A complex of a B-on-Si substitution and O at an interstitial site in beta-Si3N4 [#176] (charge -1) was studied in r2SCAN, where its net atomic charge from Bader analysis for one N atom 2.7 Å from the center of the defect equals -2.26 e, its N Bader charge (mean of 2 atoms, 2.8 Å from defect centre) equals -2.30 e, its net atomic charge from Bader analysis for one Si atom 3.0 Å from the center of the defect equals 3.08 e, its net atomic charge from Bader analysis for one Si atom 3.3 Å from the center of the defect equals 3.08 e, its net atomic charge from Bader analysis for one N atom 3.5 Å from the center of the defect equals -2.30 e and its net atomic charge from Bader analysis for one Si atom 3.7 Å from the center of the defect equals 3.08 e.

As on N's site next to a vacancy of N in wurtzite GaN [P63mc] (charge +3, atom: N with 4 Ga at 1.88 to 2.05 Å, 3.2 Å from the defect) was studied in r2SCAN, where its ground-state Bader charge of N equals -1.60 e and its N Bader charge variation ΔQ with respect to the perfect lattice equals 0.01 e.

Within r2SCAN on r2SCAN+rVV10 geometries, a surface N atom (bonded to 2 H and Al, and to Al of the adsorbate; donating 2 H bonds to N; level with the adsorbate-free surface's top heavy atom) beside the adsorbed product of the step N-H* + AlMe3 → N-AlMe2* + CH4 on AlN(10-10), with one NH2 on each top Al and one H on each top N (coverage 1.08 per nm²) (remark: the product may have lower forms) is found to have a ground-state Bader charge of N of -1.75 e and a final-state Bader charge of N, including the core-hole charge of -1.51 e.